Calculated properties

a-SiO2 with OH coverage of 4.1 nm⁻², C atom (in a molecule with no bond to the surface; bonded to 3 H and C; C-C 1.53 Å; one of 2 alike) of intact adsorbed Zr(NEtMe)4, coverage = 0.69/nm2 by r2SCAN ΔSCF on r2SCAN+rVV10 geometries (remark: its lab check passed, but had no case like this; one small patch, and a learned potential made the glass; the surface is metastable, as it has a lower form; at best metastable, as a reacted form is lower) -> core-level C 1s binding energy (from the vacuum level of the adsorbate-free surface, calibrated to one measured line) 290.63 eV
bare Si(100), with buckled dimers (p(2×2)), C atom (bonded to H, 2 C and Co; one of 4 alike) of intact adsorbed CoCp(CO)2, coverage 0.85 per nm² by r2SCAN ΔSCF on r2SCAN+rVV10 geometries (remark: its lab check passed, but had no case like this; partly dissociated, with a bond stretched by over 18%; less sure, as electrons probably drifted into a level that the hole pulls down) -> core-level C 1s binding energy (from the vacuum level of the adsorbate-free surface, calibrated to one measured line) 289.52 eV
clean W(110), C atom (bonded to 2 N, and to 3 W of the surface) of intact adsorbed 1,3-dimethylimidazol-2-ylidene, coverage = 0.88/nm2 by PBEsol ΔSCF on r2SCAN+rVV10 geometries (remark: its lab check passed, but had no case like this) -> core-level C 1s binding energy (from the Fermi level, calibrated to one measured line) 285.15 eV
a-InGaZnO4 with OH coverage of 6.9 nm⁻², C atom (in C10H14InO4; bonded to 3 H and C; one of 4 alike) of the adsorbed product of the step O-H* + In(acac)3 → O-In(acac)2* + Hacac, coverage = 0.86/nm2 by r2SCAN ΔSCF on r2SCAN+rVV10 geometries (remark: its lab check passed, but had no case like this; one small patch, and a learned potential made the glass; the surface is metastable, as it has a lower form; the product may have lower forms) -> core-level C 1s binding energy (from the vacuum level of the adsorbate-free surface, calibrated to one measured line) 289.86 eV
a-Al2O3 with OH coverage of 7.2 nm⁻², C atom (in C2H6In; bonded to 3 H and In; one of 2 alike) of reacted InMe3 (split into C2H6In (on O) and CH3 (on Al)), coverage = 0.90/nm2 by r2SCAN ΔSCF on r2SCAN+rVV10 geometries (remark: its lab check passed, but had no case like this; one small patch, and a learned potential made the glass; the surface is metastable, as it has a lower form; other products may be lower) -> core-level C 1s binding energy (from the vacuum level of the adsorbate-free surface, calibrated to one measured line) 288.51 eV
hydroxylated m-HfO2(-111) with terminal and bridging OH coverages of 2.3 and 2.3 nm⁻², C atom (in C13H17Hf; bonded to 3 C and Hf; one of 2 alike) of the adsorbed product of the step O-H* + Hf(MeCp)2Me(OMe) → O-Hf(MeCp)2Me* + MeOH, coverage = 0.76/nm2 by PBEsol ΔSCF on r2SCAN+rVV10 geometries (remark: its lab check passed, but had no case like this; the product may have lower forms) -> core-level C 1s binding energy (from the vacuum level of the adsorbate-free surface, calibrated to one measured line) 289.68 eV
gaseous diethyltellurium (TeEt2), C atom (bonded to 2 H, C and Te; one of 2 alike), isolated molecular species by RPBE ΔSCF on r2SCAN+rVV10 geometries (remark: its lab check passed, but lacked some of these elements) -> core-level C 1s binding energy (from the vacuum level, calibrated to one measured line) 290.43 eV, core-level C 1s binding-energy shift (relative to C bonded to 4 H in gaseous CH4) -0.41 eV
gaseous tetrakis(ethylmethylamido)titanium (Ti(NEtMe)4), C atom (bonded to 3 H and N; one of 4 alike), isolated molecular species by PBEsol ΔSCF on r2SCAN+rVV10 geometries -> core-level C 1s binding energy (from the vacuum level, calibrated to one measured line) 290.61 eV, core-level C 1s binding-energy shift (relative to C bonded to 4 H in gaseous CH4) -0.23 eV
gaseous N-methylmethanimine (MeNCH2), C atom (bonded to 2 H and N), isolated molecular species by r2SCAN ΔSCF on r2SCAN+rVV10 geometries -> core-level C 1s binding energy (from the vacuum level, calibrated to one measured line) 291.86 eV, core-level C 1s binding-energy shift (relative to C bonded to 4 H in gaseous CH4) 1.02 eV, initial-state part of the C 1s shift (relative to C bonded to 4 H in gaseous CH4) 1.62 eV, final-state (screening) part of the C 1s shift (relative to C bonded to 4 H in gaseous CH4) -0.60 eV
bare Ir(111), C atom (in C10H8Ru; bonded to 2 C and Ru, and to Ir of the surface; one of 2 alike) of reacted RuCp2 (split into C10H8Ru (on Ir) and 2 × H (on Ir)), coverage 0.98 per nm² by PBEsol ΔSCF on r2SCAN+rVV10 geometries (remark: its lab check passed, but had no case like this; other products may be lower) -> core-level C 1s binding energy (from the Fermi level, calibrated to one measured line) 284.49 eV
clean Ru(0001), C atom (in C6H5S; bonded to H and 2 C) of reacted PhSH (split into C6H5S (on Ru) and H (on Ru)), coverage = 0.99/nm2 by r2SCAN ΔSCF on r2SCAN+rVV10 geometries (remark: its lab check passed, but had no case like this; other products may be lower) -> core-level C 1s binding energy (from the Fermi level, calibrated to one measured line) 284.50 eV
bare Mo(110), C atom (bonded to 3 H and C) of intact adsorbed MeCHO, coverage 0.89 per nm² by RPBE ΔSCF on r2SCAN+rVV10 geometries -> core-level C 1s binding energy (from the Fermi level, calibrated to one measured line) 284.73 eV
β-Si3N4(0001) with 6.0 NH2 and 6.0 NH per nm², C atom (in C2H6Ga; bonded to 3 H and Ga; one of 2 alike) of the adsorbed product of the step N-H* + GaMe3 → N-GaMe2* + CH4, coverage 0.67 per nm² by HSE06 ΔSCF on r2SCAN+rVV10 geometries (remark: its lab check passed, but had no case like this; the product may have lower forms) -> core-level C 1s binding energy (from the vacuum level of the adsorbate-free surface, calibrated to one measured line) 288.51 eV
clean NiAl(110), C atom (bonded to 2 H and 2 C; one of 2 alike) of intact adsorbed BuSH, coverage = 1.08/nm2 by r2SCAN ΔSCF on r2SCAN+rVV10 geometries (remark: its lab check passed, but had no case like this; the hole is probably overscreened in this small cell) -> core-level C 1s binding energy (from the Fermi level, calibrated to one measured line) 285.13 eV
bare anatase TiO2(101), C atom (bonded to H and 2 O) of intact adsorbed HCOOH, coverage 0.86 per nm² by HSE06 ΔSCF on r2SCAN+rVV10 geometries (remark: less sure, as electrons probably drifted into a level that the hole pulls down) -> core-level C 1s binding energy (from the vacuum level of the adsorbate-free surface, calibrated to one measured line) 295.30 eV
gaseous triethylantimony (SbEt3), C atom (bonded to 2 H, C and Sb; one of 3 alike), isolated molecule by HSE06 ΔSCF on r2SCAN+rVV10 geometries (remark: its lab check passed, but lacked some of these elements) -> core-level C 1s binding energy (from the vacuum level, calibrated to one measured line) 289.71 eV, core-level C 1s binding-energy shift (relative to C bonded to 4 H in gaseous CH4) -1.13 eV
clean Rh(111), C atom (in C5H5; bonded to H and 2 C, and to Rh of the surface; one of 5 alike) of reacted MgCp2 (split into C5H5Mg (on Rh) and C5H5 (on Rh)), coverage = 1.01/nm2 by PBEsol ΔSCF on r2SCAN+rVV10 geometries (remark: its lab check passed, but had no case like this; other products may be lower) -> core-level C 1s binding energy (from the Fermi level, calibrated to one measured line) 284.18 eV
AlN(0001) with 75% NH2 and 25% NH3 on the top-layer Al sites, C atom (bonded to 3 H and Al; one of 2 alike) of intact adsorbed AlMe2(OiPr), coverage = 1.00/nm2 by HSE06 ΔSCF on r2SCAN+rVV10 geometries (remark: its lab check passed, but had no case like this; the slab has an unscreened polarization field; the slab's own field lowers the top's lines by roughly 0.55 eV against the substrate's) -> core-level C 1s binding energy (from the vacuum level of the adsorbate-free surface, calibrated to one measured line) 287.26 eV
pristine CoSi2(111) terminated by a complete Si–Co–Si triple layer, C atom (bonded to 3 H and C) of intact adsorbed BuSH, coverage = 0.91/nm2 by RPBE ΔSCF on r2SCAN+rVV10 geometries (remark: its lab check passed, but had no case like this; the hole is probably overscreened in this small cell) -> core-level C 1s binding energy (from the Fermi level, calibrated to one measured line) 284.96 eV
bare Pnma-NiSi(010) (shortest cell edge along b), C atom (bonded to H, N and 2 C; one of 2 alike) of intact adsorbed SiH3(NiPr2), coverage = 0.89/nm2 by PBEsol ΔSCF on r2SCAN+rVV10 geometries (remark: its lab check passed, but had no case like this; the thin slab distorts; the surface is metastable, as it has a lower form) -> core-level C 1s binding energy (from the Fermi level, calibrated to one measured line) 286.23 eV
clean InP(110), C atom (in C6H18HfN3; bonded to 3 H and N; one of 6 alike) of the adsorbed product of the step Hf(NMe2)4 → Hf(NMe2)3* + NMe2*, coverage = 0.68/nm2 by HSE06 ΔSCF on r2SCAN+rVV10 geometries (remark: its lab check passed, but had no case like this; the product may have lower forms) -> core-level C 1s binding energy (from the vacuum level of the adsorbate-free surface, calibrated to one measured line) 290.91 eV
gaseous hexafluoroacetylacetone (enol) (Hhfac), C atom (bonded to O and 2 C; C-O 1.23 Å, C-C 1.43 to 1.54 Å), isolated molecular species by RPBE ΔSCF on r2SCAN+rVV10 geometries -> core-level C 1s binding energy (from the vacuum level, calibrated to one measured line) 294.11 eV, core-level C 1s binding-energy shift (relative to C bonded to 4 H in gaseous CH4) 3.27 eV
Si0.5Ge0.5(100)-(2×1):H with one H per dimer atom, C atom (in C4H9O; bonded to 3 H and C) of reacted butanal (turned into C4H9O (with H from the slab, on Si)), coverage = 0.82/nm2 by HSE06 ΔSCF on r2SCAN+rVV10 geometries (remark: one random arrangement of the alloy; other products may be lower) -> core-level C 1s binding energy (from the vacuum level of the adsorbate-free surface, calibrated to one measured line) 289.42 eV
gaseous carbonyl fluoride (COF2), C atom (bonded to O and 2 F), isolated molecular species by r2SCAN ΔSCF on r2SCAN+rVV10 geometries -> core-level C 1s binding energy (from the vacuum level, calibrated to one measured line) 299.54 eV, core-level C 1s binding-energy shift (relative to C bonded to 4 H in gaseous CH4) 8.70 eV, initial-state part of the C 1s shift (relative to C bonded to 4 H in gaseous CH4) 7.85 eV, final-state (screening) part of the C 1s shift (relative to C bonded to 4 H in gaseous CH4) 0.85 eV